DFT results

GGA-PBEsol predicts that hexagonal In3As2Sb in P63mc has an average volume per atom of 30.3 Å³/atom.
Measurements on PbO (phase not stated) at ambient pressure find a density of 9.53 g/cm³. r2SCAN+rVV10 gives orthorhombic lead monoxide in Pnma (under 3 GPa pressure) an a of 11.63 Å, a lattice parameter b of 3.443 Å, a unit-cell parameter c of 3.454 Å, a calculated density of 10.72 g/cm^3, an average nearest-neighbor distance of 2.215 Å and a shortest O–X distance (X in the first shell) of 2.215 Å.
r2SCAN+SOC gives rhombohedral Mg2CdZnS4 in R3m a theoretical minimum direct band gap of 1.780 eV.
DD-PBE0 predicts that tetragonal Ga2STe2 in I41md (keeping the In2STe2 lattice) has a theoretical minimum direct band gap of 1.399 eV.
GGA-PBEsol gives monoclinic Li2Ba2ZrSe5 in C2/m (remark: doubtful) an average high-frequency dielectric constant of 7.313 and an orientationally averaged refractive index in the long-wavelength limit of 2.704.
HSE predicts that monoclinic MnCoP4 in P2/m has a net magnetization of 0.18 μB/atom.
PET-MAD-S 1.6 (machine-learned potential) gives HfCu3Se4 in P-43m a bulk modulus of 29 GPa.
r²SCAN predicts that orthorhombic Ge2SiN4 in Imma has a min. optical phonon freq. at Γ (imag. as negative) of 183.4 cm-1, an orientation-averaged phonon thermal conductivity at 300 K of 56.96 W/mK and a mean κ_lat of the monoisotopic crystal at T = 300 K of 61.03 W/mK.
evGW0@PBEsol predicts that rhombohedral ScMg3AlO6 in R3m has a theoretical minimum direct band gap of 5.779 eV.
r²SCAN predicts that orthorhombic MgScWO4 in Imma has an average volume per atom of 11.4 Å³/atom.
HSE gives orthorhombic CaBiO2Cl in Cmcm a theoretical Eg of 4.57 eV.
HISS+SOC gives tetragonal Ca4BiSeSI in I-4m2 an aggregate shear-wave velocity VS of 2.484 km/s and a θD from elastic constants of 264.7 K.
RPA@PBEsol predicts that YCo2Ag in P4/mmm (remark: doubtful: it includes the strain energy of another functional's geometry) has an enthalpy of formation of 0.17 eV/atom.
SevenNet-0 (machine-learned potential) predicts that tetragonal LaAgO in P4/nmm has an average volume per atom of 22.1 Å³/atom.
GFN1-xTB (tight binding) gives SiN2 in Pa-3 (+1.2% biaxial strain in the (001) plane) a theoretical Eg of 6.89 eV.
GGA-PBEsol gives tetragonal CaMgSe2 in P4/mmm (biaxially strained by -1% in the (100) plane) an elastic strain energy of 2.083 meV/atom and an average in-plane stress (tensile positive) of -1.228 GPa.
PET-OMat-S (machine-learned potential) gives monoclinic sodium ozonide in P21 a min. optical phonon freq. at Γ (imag. as negative) of 87.23 cm-1.
vdW-DF2 gives PbB2GeO6 in R-3 (remark: without LO-TO splitting) a highest Γ-point phonon frequency of 1120 cm-1.
SevenNet-0 (machine-learned potential) predicts that tetragonal Hf2GaSb3 in P-4m2 (under 3 GPa pressure) (remark: without LO-TO splitting) has a highest Γ-point phonon frequency of 190 cm-1.
PET-MAD-S 1.6 (machine-learned potential) gives rhombohedral In5P2AsSb2 in R3m an enthalpy of formation of -0.27 eV/atom.
r2SCAN+SOC predicts that trigonal Ga4N2PAs in P3m1 has a DOS near EF (about ±0.2 eV) of 0.063 states/eV per atom.
WC predicts that orthorhombic ZrAl in Cmcm (keeping the ZrSi lattice) has a DOS near EF (about ±0.2 eV) of 0.766 states/eV per atom.
r²SCAN predicts that La2TaNb3Ir4 in C222 has an average volume per atom of 21.3 Å³/atom.
SevenNet-0 (machine-learned potential) gives orthorhombic indium antimony telluride in Immm (under 0.5 GPa pressure) a min. optical phonon freq. at Γ (imag. as negative) of 13.56 cm-1.